Simulation summary

| formula | space group | functional | remark | formation energy [eV per atom] |
|---|---|---|---|---|
| monoclinic Zr₂VCo₂Cu | C2/m, No. 12 | PET-OMat-S (machine-learned potential) | - | -0.22 |
| trigonal Pt₇ZnCu | P312, No. 149 | MS2 | doubtful: it includes the strain energy of another functional's geometry | -0.19 |
| orthorhombic Sr₃Sn₂O₇ | Cmcm, No. 63 | PBEsol+D3(BJ) | doubtful: it includes the strain energy of another functional's geometry | -2.58 |
| trigonal In₃GaPAs₃ | P3m1, No. 156 | LDA | doubtful: it includes the strain energy of another functional's geometry | -0.20 |
| Sc8TaSbS4 | Amm2 | vdW-DF-cx | doubtful: it includes the strain energy of another functional's geometry | -1.30 |
| cubic Fe₂Rh₆B | Fm3̄m, No. 225 | PBEsol | - | -0.08 |
| Co12HfTiSi8 | P-6m2 | PET-OMat-S (machine-learned potential) | - | -0.60 |
| hexagonal Sc₃Sn₄Si | P6̄, No. 174 | r2SCAN | - | -0.42 |
| Pd6Pt2ZnCd3 | I4mm | LDA | doubtful: it includes the strain energy of another functional's geometry | -0.27 |
| orthorhombic Ca₂CdAsSb | Cmc2₁, No. 36 | WC | doubtful: it includes the strain energy of another functional's geometry | -0.93 |
| tetragonal RuPt₈ | I4/mmm, No. 139 | r2SCAN | - | 0.02 |
| monoclinic In₃Se₄ | C2/m, No. 12 | MACE-MPA-0 (machine-learned potential) | - | -0.49 |